DFT results

Within r2SCAN on r2SCAN+rVV10 geometries, a C atom (bonded to 2 H, O and C) of intact adsorbed EtOH on clean α-Al<sub>2</sub>O<sub>3</sub>(0001) (adsorption density 0.73 nm⁻²) is found to have a ground-state Bader charge of C of 0.39 e, a QTAIM charge of C in the presence of the core hole, including the hole's charge of -0.61 e and a core-hole-induced increase in the adsorbate's Bader electron count (overestimates CT) of 0.11.
Within r2SCAN on r2SCAN+rVV10 geometries, a C atom (bonded to 3 H and C; one of 2 alike) of intact adsorbed SiMe3(NEt2) on clean Mo(110) (adsorption density 0.89 nm⁻²) (remark: the hole is probably overscreened in this small cell; a charge-transfer final state, so the main line may lie higher) is found to have a QTAIM charge of C in the presence of the core hole, including the hole's charge of -1.09 e and a core-hole-induced increase in the adsorbate's Bader electron count (overestimates CT) of 0.44.
Within r2SCAN on r2SCAN+rVV10 geometries, a C atom (in a molecule with no bond to the surface; bonded to O and 2 C) of intact adsorbed acetone on silanol-terminated SiO<sub>2</sub> (α-cristobalite, (101) face) with 4.9 single ≡Si–OH sites per nm² (adsorption density 0.61 nm⁻²) (remark: less sure, as electrons probably drifted into a level that the hole pulls down) is found to have a QTAIM charge of C in the presence of the core hole, including the hole's charge of -0.08 e and a core-hole-induced increase in the adsorbate's Bader electron count (overestimates CT) of 0.15.
A C atom (in C2F3O2; bonded to 3 F and C) of reacted CF3COOH (split into C2F3O2 (on Hf) and H (on O)) on non-crystalline HfO<sub>2</sub> carrying 6.7 OH per nm² of surface (adsorption density 0.84 nm⁻²) was studied in r2SCAN on r2SCAN+rVV10 geometries (remark: one small patch, and a learned potential made the glass; other products may be lower), where its ground-state Bader charge of C equals 1.85 e, its QTAIM charge of C in the presence of the core hole, including the hole's charge equals 0.92 e and its core-hole-induced increase in the adsorbate's Bader electron count (overestimates CT) equals 0.12.
A C atom (bonded to 2 C, and to 2 Ru of the surface; one of 2 alike) of intact adsorbed 3-hexyne on (2×2)-O/Ru(0001) (0.25 ML, hcp hollow) (adsorption density 0.99 nm⁻²) was studied in r2SCAN on r2SCAN+rVV10 geometries, where its ground-state Bader charge of C equals -0.26 e, its QTAIM charge of C in the presence of the core hole, including the hole's charge equals -1.15 e and its core-hole-induced increase in the adsorbate's Bader electron count (overestimates CT) equals 1.00.